crystal	symmetry	case	theory	remark	result
hexagonal S1 Ti1	P-6m2	under 8 GPa	LAK	-	density of states within about 0.2 eV of the Fermi level 0.141 states/eV per atom
trigonal As2 Co2 Ti1	P-3m1	+0.5% [1-100] uniaxial strain	mBEEF	-	calculated band gap 0.00 eV
FeCo3Pt	P21/m	+1.5% biaxial strain in the (001) plane	PET-OMat-S (machine-learned potential)	-	energy relative to the unstrained cell 3.528 meV/atom; mean in-plane stress, positive in tension 3.030 GPa
tetragonal Al2 Co1 Ru2	I4/mmm	-	PET-OMat-S (machine-learned potential)	-	volume 13.5 Å³/atom
LaCa6	R-3	-	r²SCAN	-	density of states within about 0.2 eV of the Fermi level 1.470 states/eV per atom
NaTl2TaSe4	I-42m	-	GGA-PBEsol	without LO-TO splitting	highest zone-center phonon 270 cm-1
Mg2Cd4Se4TeS	Cm	-	PET-OMat-S (machine-learned potential)	-	volume 29.2 Å³/atom
trigonal Bi10 La6 Nb1 Ti1	P-31m	-0.5% (0001) biaxial strain	r²SCAN	-	volume 29.9 Å³/atom